Calculated properties

formula & case & theory & remark & result \\
\hline
gas-phase reaction NbI$_{5}$ + H$_{2}$O$_{2}$ → Nb(OOH)I$_{4}$ + HI & - & ωB97X-D3(BJ) & - & Nb–I bond distance (reacting bond, first reactant) 2.60 Å; MBO of the reacting Nb–I bond in reactant 1 1.27; Nb Hirshfeld charge (first reactant) 0.46 e; R_H–O (reacting bond in reactant 2) 0.97 Å; Mayer bond index for the H-O bond that reacts in the second reactant 0.98 \\
InN(0001) with co-adsorbed H on surrounding sites & reaction GaCl(g) + NH2* → NH(GaHCl)* (insertion in a surface bond) at a surface In atom, three out of four top-layer atoms carry H, as does an In next to the site, 1.30 nm² simulation cell & HSE06-D3(BJ)//r2SCAN+rVV10 & not checked against measurements; other bonds change too; the surface rearranged as it relaxed & E$_{rxn}$ (product vs. separated reactants) -1.23 eV \\
aqueous conversion of [Ca(NH2OH)(OH)(H2O)6]⁺ (dodecahedral, singlet, ligand bound by 1 amine N, protonated at O on N) to [Ca(NH2OH)(OH)(H2O)4]⁺ (octahedral, singlet, ligand bound by 1 amine N, protonated at O on N) & balanced by liquid water; ligand, in any protonation state: hydroxylamine & ωB97M-V/SMD//B3LYP-D4 with 12 explicit outer waters and a learned potential's vibrations & not checked against measurements; unsure by about 10 kJ/mol & standard-state Gibbs free energy change (25 °C) 0.0 kJ mol⁻¹ \\
(0001)-oriented wurtzite Al$_{0.67}$Sc$_{0.33}$N between shorted (111)-oriented platinum electrodes & 8 cation planes thick, ordered alloy with zigzag chains of the rarer cation, fcc Pt strained to fit the film, abrupt single-domain model, with 1 N removed and 1 O added for each outermost cation at its top interface, polarized away from the top interface & PBEsol on r2SCAN+rVV10 geometries & the same calculation in HSE06 missed its lab check & n-type Schottky barrier with polarisation pointing away from the interface 1.52 eV; electron barrier height for polarization directed toward the interface 1.87 eV; p-type Schottky barrier with polarisation pointing away from the interface 1.37 eV; p-type SBH (polarization into the interface) 1.03 eV \\
Si dangling bond (backed by three O) with added O near the interface of SiO2 on Si0.75Ge0.25(001) strained to Si & a-SiO$_{2}$ side of interface 2, d = 3.6 Å & r2SCAN & one site in one model; the site was built around H, so may be tight; a lower structure may be missing; the passivant also bonds to other atoms; not checked against measurements & energy cost of removing the bound O as a free atom with the Fermi energy at the valence band edge E$_{v}$ of Si$_{0.75}$Ge$_{0.25}$ 5.97 eV; O removal energy referenced to the free atom at E$_{F}$ = (E$_{c}$ + E$_{v}$)/2 of Si$_{0.75}$Ge$_{0.25}$ (positive if bound) 6.26 eV; O binding energy E$_{b}$ (free-atom reference, positive if bound, E$_{F}$ at the Si$_{0.75}$Ge$_{0.25}$ CBM) 6.54 eV \\
a-InGaO (In:Ga = 1:5) & Ga atom (bonded to 4 O; 3.69 Å from the defect) at an O vacancy (charge 0; the missing O was bonded to 1 In and 2 Ga; nearest metals Ga at 1.6 Å, Ga at 2.1 Å, In at 2.2 Å, Ga at 3.0 Å and Ga at 3.3 Å) & r2SCAN & not checked against measurements; a learned potential made the glass; with the core hole its sign may differ & initial-state Ga 1s core-level binding energy shift relative to the Ga average in the defect-free film -0.03 eV; Ga 1s binding energy shift in the initial-state approximation, relative to the same atom without the defect -0.24 eV \\
O vacancy with added 2 H near the interface of SiO2 on the polar faces of 4H-SiC & 0.7 Å inside the amorphous SiO$_{2}$ layer from interface 2, which it forms with the C face ((000$\bar{1}$)) of 4H-SiC & HISS & one site in one model; one charge is only metastable; the passivant doesn't stay bonded at the defect; its depth differs with its charge; the same calculation in HSE06 missed its lab check & Fermi level above the 4H-SiC VBM at which charge states +2 and 0 have equal formation energy -0.46 eV; Fermi level above the 4H-SiC VBM at which charge states +1 and 0 have equal formation energy -2.81 eV \\
AlN(0001), with OH on three in four of the top Al atoms and H2O on the rest & surface O atom (bonded to 2 H; accepting an H bond from O, donating 2 H bonds to O; 1.5 Å above the adsorbate-free surface's top heavy atom) beside reacted acetic acid (split into C2H3O2 (on Al) and H (on O)), coverage 1.00 per nm² & r2SCAN+rVV10 & the slab has an unscreened polarization field; the surface is metastable, as it has a lower form; other products may be lower & minimum bond distance r$_{min}$(O–H) 1.00 Å; longest O–H bond length 1.01 Å; H···A distance as acceptor A in O–H···A 1.27 Å; shortest donated H···O hydrogen-bond length 1.62 Å \\